First-principles data

formula  space group  case  functional  result  experiment
Hf3ZrC2N2  C2/m, monoclinic  biaxial ε∥ = +2.4%, (001) plane  PBE  lattice constant a 11.07 Å; lattice constant b 3.339 Å; lattice constant c 5.584 Å; density 11.10 g/cm³; mean distance to the nearest neighbour 2.287 Å; shortest distance from Zr to its first shell of neighbours 2.316 Å  -
manganese silicide MnSi2  I4/mcm, tetragonal  -  PBE  lattice constant a 5.683 Å; lattice constant c 4.660 Å; density 4.903 g/cm³; mean distance to the nearest neighbour 2.410 Å; shortest distance from Mn to another atom 2.330 Å  MnSi2 (phase not stated): density = 5.24 g/cm³ (286 K)
tantalum niobium molybdenum phosphide TaNbMo2P4  Imm2, orthorhombic  biaxial ε∥ = +0.8%, (100) plane  PBE  lattice constant a 3.257 Å; lattice constant b 13.18 Å; lattice constant c 5.726 Å; density 7.969 g/cm³; mean distance to the nearest neighbour 2.493 Å; shortest distance from Mo to its first shell of neighbours 2.476 Å  -
CuAu-ordered InGaSb2  -  -  PBE  lattice constant a 4.537 Å; lattice constant c 6.449 Å; density 5.354 g/cm³; mean distance to the nearest neighbour 2.753 Å  -
silver bismuth sulfide AgBiS2  R-3m, rhombohedral  relaxed from R-3m  PBEsol  lattice constant a 3.989 Å; lattice constant c 18.48 Å; density 7.450 g/cm³; mean distance to the nearest neighbour 2.744 Å; shortest distance from Bi to another atom 2.827 Å  a = 4.07, c = 19.06 Å (β, matildite); AgBiS2 (phase not stated): density = 7.02 g/cm³ (300 K, X-ray density)
bismuth scandium aluminum oxide Bi2ScAlO6  P4/mmm, tetragonal  -  PBE  lattice constant a 3.968 Å; lattice constant c 7.783 Å; density 7.941 g/cm³; mean distance to the nearest neighbour 2.082 Å  -
hafnium zirconium hydride HfZrH4  R-3m, rhombohedral  -  r2SCAN  lattice constant a 3.292 Å; lattice constant c 17.14 Å; density 8.480 g/cm³; mean distance to the nearest neighbour 2.045 Å  -
BiSbSe3  -  sheet  PBE  lattice constant a 4.119 Å; mean distance to the nearest neighbour 2.881 Å; height between the outermost atoms 6.974 Å  -
sodium barium vanadium oxide NaBaVO4  P3m1, trigonal  -  PBE+U  lattice constant a 5.873 Å; lattice constant c 7.511 Å  -
B2TaNbO8  I-4m2, tetragonal  uniaxial strain ∥ [110]: +1%  LDA  lattice constant a 6.191 Å; lattice constant c 5.448 Å; density 6.735 g/cm³; mean distance to the nearest neighbour 1.557 Å; shortest distance from O to its first shell of neighbours 1.461 Å; longest distance from O to its first shell of neighbours 1.463 Å  -
sodium sulfide Na2S  P6_3/mmc, hexagonal  -  PBE  lattice constant a 4.659 Å; lattice constant c 6.634 Å; density 2.078 g/cm³; mean distance to the nearest neighbour 2.847 Å; shortest distance from Na to another atom 2.690 Å  Na2S (fluorite, Fm-3m): density = 1.86 g/cm³ (pycnometric)
Sb2S3  C2/m  -3% uniaxial strain along [100]  PBE+D3(BJ)  lattice constant a 13.59 Å; lattice constant b 3.813 Å; lattice constant c 9.187 Å; density 4.772 g/cm³; mean distance to the nearest neighbour 2.510 Å; shortest distance from S to its first shell of neighbours 2.483 Å  unstrained Sb2S3 (orthorhombic, Pnma): density = 4.562 g/cm³ (298 K)
Pd2SeTe  P-6m2, hexagonal  biaxial ε∥ = +1%, (0001) plane  PBE  lattice constant a 4.102 Å; lattice constant c 5.666 Å; density 8.434 g/cm³; mean distance to the nearest neighbour 2.755 Å; shortest distance from Pd to its first shell of neighbours 2.750 Å; longest distance from Pd to its first shell of neighbours 2.871 Å  -
AgAlAs2P2  C2, monoclinic  -  PBEsol  lattice constant a 10.21 Å; lattice constant b 4.314 Å; lattice constant c 7.196 Å; density 4.713 g/cm³; mean distance to the nearest neighbour 2.369 Å; β of the conventional cell 129.6 °  -
Pb3Sn3S5Se  Cm  -  PBEsol  lattice constant a 13.78 Å; lattice constant b 4.143 Å; lattice constant c 11.77 Å; density 6.676 g/cm³; mean distance to the nearest neighbour 2.840 Å; β of the conventional cell 115.7 °  -
hafnium cobalt nickel silicide HfCoNi2Si4  Pm, monoclinic  uniaxial strain ∥ [100]: +1%  PBEsol  lattice constant a 5.304 Å; lattice constant b 3.650 Å; lattice constant c 5.440 Å; density 7.532 g/cm³; mean distance to the nearest neighbour 2.320 Å; shortest distance from Co to its first shell of neighbours 2.192 Å  -
platinum molybdenum telluride PtMo3Te8  Pmm2, orthorhombic  -  rVV10  lattice constant a 3.611 Å; lattice constant b 14.13 Å; lattice constant c 6.324 Å; density 7.739 g/cm³; mean distance to the nearest neighbour 2.768 Å; shortest distance from Mo to its first shell of neighbours 2.758 Å  -
MgCu2-type ScAl2  -  at 9 GPa  PBEsol  lattice constant a 7.326 Å; density 3.342 g/cm³; mean distance to the nearest neighbour 2.739 Å; shortest distance from Al to its first shell of neighbours 2.590 Å; longest distance from Al to its first shell of neighbours 2.590 Å; change in volume -7.912 %  ScAl2 (Cu2Mg type, Fd-3m) at ambient pressure: a = 7.58 Å; ScAl2 (Fd-3m) at ambient pressure: density = 3.017 g/cm³ (X-ray density)
MgSiO3  R32, rhombohedral  uniaxial strain ∥ [1-100]: +2.4%  PBE  lattice constant a 4.973 Å; lattice constant c 12.86 Å; density 3.692 g/cm³; mean distance to the nearest neighbour 1.851 Å; shortest distance from Si to its first shell of neighbours 1.805 Å; longest distance from Si to its first shell of neighbours 1.853 Å  unstrained MgSiO3 (phase not stated): density = 3.19 g/cm³ (monoclinic)
calcium aluminum hafnium oxide CaAl2HfO6  R32, rhombohedral  at 6 GPa  PBEsol  lattice constant a 5.177 Å; lattice constant c 12.35 Å; density 6.405 g/cm³; mean distance to the nearest neighbour 1.918 Å; shortest distance from O to its first shell of neighbours 1.843 Å; longest distance from O to its first shell of neighbours 2.037 Å  -
lanthanum scandium aluminum oxide La2ScAlO6  P4/mmm, tetragonal  at 2 GPa  PBE  lattice constant a 5.521 Å; lattice constant c 3.974 Å; density 6.112 g/cm³; mean distance to the nearest neighbour 2.079 Å; shortest distance from La to its first shell of neighbours 2.760 Å; longest distance from La to its first shell of neighbours 2.787 Å  -
PdPtSbBi  P3m1, trigonal  -  PBE  lattice constant a 4.273 Å; lattice constant c 5.664 Å; density 11.72 g/cm³; mean distance to the nearest neighbour 2.793 Å; shortest distance from Bi to its first shell of neighbours 2.859 Å; longest distance from Bi to its first shell of neighbours 2.866 Å  -
nickel tin antimonide NiSnSb2  R3m, rhombohedral  -  PBEsol  lattice constant a 4.216 Å; lattice constant c 21.52 Å; density 6.333 g/cm³; mean distance to the nearest neighbour 2.541 Å  -
Ga4AlAs3Sb2  Cm, monoclinic  biaxial ε∥ = -0.8%, (001) plane  PBE  lattice constant a 13.80 Å; lattice constant b 4.166 Å; lattice constant c 10.28 Å; density 4.978 g/cm³; mean distance to the nearest neighbour 2.518 Å; shortest distance from Al to its first shell of neighbours 2.485 Å  -